When Rb5CuSb2 (R-3m) is calculated with HSE06 hybrid DFT, the calculated least direct gap is 1.57 eV and the calculated band gap with spin-orbit coupling is 1.29 eV.

When PbMg2ZrO6 (R3) is calculated with HSE06 hybrid DFT, the calculated least direct gap is 3.29 eV and the calculated band gap with spin-orbit coupling is 3.30 eV.

We ran HSE06 hybrid DFT on Ba3V2S8 (C2/c) and found that its calculated least direct gap is 2.14 eV and its calculated band gap with spin-orbit coupling is 2.14 eV.

When Ca4Ta2O9 (P3c1) is calculated with HSE06 hybrid DFT, the calculated least direct gap is 5.79 eV.

We ran HSE06 hybrid DFT on K2TiO2(O2) (C2/c) and found that its calculated least direct gap is 5.09 eV.

When SrCu2O4 (I41/a) is calculated with HSE06 hybrid DFT, the calculated least direct gap is 2.31 eV.

When RbIn2Te4 (P-1) is calculated with HSE06 hybrid DFT, the calculated least direct gap is 1.48 eV.

When HgTiO3 (R3c) is calculated with HSE06 hybrid DFT, the calculated least direct gap is 2.79 eV and the calculated band gap with spin-orbit coupling is 2.73 eV.

We ran HSE06 hybrid DFT on Pb4CuV3O12 (P-3) and found that its calculated least direct gap is 2.72 eV, its density is 6.31 g/cm³ and its energy above competing phases is 28 meV/atom.

We ran HSE06 hybrid DFT on ordered In0.5Al0.5Se (C2/c) and found that its calculated least direct gap is 1.94 eV and its calculated band gap with spin-orbit coupling is 1.85 eV.

We ran HSE06 hybrid DFT on Mg4PoSe3 (R3m) and found that its calculated least direct gap is 1.55 eV.

When anatase HfO2 (I41/amd) is calculated with HSE06 hybrid DFT, the calculated least direct gap is 6.39 eV, the density is 8.30 g/cm³ and the energy above competing phases is 9 meV/atom. When HfO2 (phase not stated) is measured, the smallest direct gap is 5.9 eV and the density is 10.108 g/cm³ (X-ray diffraction).

We ran r²SCAN+rVV10 on SrSn2TeSe2 (P-3m1) and found that its calculated least direct gap is 0.89 eV.

When K2La2Ti3O10 (I4/mmm) is calculated with r2SCAN meta-GGA, the calculated least direct gap is 2.67 eV.

We ran HSE06 hybrid DFT on LiInSn2N4 (I-42m) and found that its calculated least direct gap is 1.46 eV, its calculated band gap with spin-orbit coupling is 1.46 eV, its density is 6.08 g/cm³ and its energy above competing phases is 130 meV/atom.

We ran HSE06 hybrid DFT on K3LiMg4Te4Cl4 (P-43m) and found that its calculated least direct gap is 3.96 eV and its calculated band gap with spin-orbit coupling is 3.73 eV.

When YSc(BO3)2 (R-3) is calculated with HSE06 hybrid DFT, the calculated least direct gap is 6.61 eV.

When Be2Si2SbAs3 (C2) is calculated with HSE06 hybrid DFT, the calculated least direct gap is 1.40 eV and the calculated band gap with spin-orbit coupling is 1.29 eV.

We ran HSE06+D3 on Ag2HgSnTeS3 (Cm) and found that its calculated least direct gap is 0.75 eV, its calculated band gap with spin-orbit coupling is 0.73 eV, its density is 6.19 g/cm³ and its energy above competing phases is 54 meV/atom.

We ran HSE06 hybrid DFT on Bi2TiO5 (P21) and found that its calculated least direct gap is 3.01 eV and its calculated band gap with spin-orbit coupling is 2.58 eV.

When Na3YI2Br4 (P21/c) is calculated with HSE06 hybrid DFT, the calculated least direct gap is 4.39 eV.

We ran HSE06+D3 on Cs4Na3CaAsTe3 (C2/m) and found that its calculated least direct gap is 2.36 eV and its density is 4.16 g/cm³.

When Sn3Si2O(PO4)6 (R-3) is calculated with r2SCAN meta-GGA, the calculated least direct gap is 5.01 eV.

We ran HSE06 hybrid DFT on ZnTiN2 (P3m1) and found that its calculated least direct gap is 2.49 eV.

When H6Si4O5 (P321) is calculated with HSE06 hybrid DFT, the calculated least direct gap is 6.53 eV.

We ran HSE06 hybrid DFT on TiAs2O7 (C2/c) and found that its calculated least direct gap is 4.81 eV.

When Li4P2Se6 (C2/m) is calculated with HSE06 hybrid DFT, the calculated least direct gap is 2.77 eV and the calculated band gap with spin-orbit coupling is 2.65 eV.

We ran HSE06 hybrid DFT on La2Th2UO10 (R-3m) and found that its calculated least direct gap is 2.98 eV.

We ran HSE06 hybrid DFT on IrTaO4 (I41md) and found that its calculated least direct gap is 2.52 eV.

When PdSiSe3 (C2/m) is calculated with r²SCAN+rVV10, the calculated least direct gap is 1.41 eV.

When Cu2MgSiSe2S2 (C2) is calculated with HSE06 hybrid DFT, the calculated least direct gap is 2.49 eV.

We ran HSE06 hybrid DFT on TlZn3RhSe5 (P3m1) and found that its calculated least direct gap is 2.20 eV, its calculated band gap with spin-orbit coupling is 1.38 eV and its density is 6.46 g/cm³.